First-principles data

Q: What does DFT-HSE06 give for Zr4Rh4In3Ga in Imm2?
A: The density of states within about 0.4 eV of the Fermi level is 0.562 states/eV per atom.

Q: What does r2SCAN+SOC give for neutral interstitial Ar (Ar_{i}) in Sr2MgIn7 in P-4m2 (30-atom cell)?
A: The density of states within about 0.4 eV of the Fermi level is 0.253 states/eV per atom.